Calculated properties

Crystal; Space group; Functional; Remark; Energy relative to the composition-weighted average of Hf6GaSb2 and Zr6GaSb2 in their P-62m forms [meV atom⁻¹]
HfZr5GaSb2; Amm2, no. 38; rSCAN; doubtful: it includes the strain energy of another functional's geometry; -15.97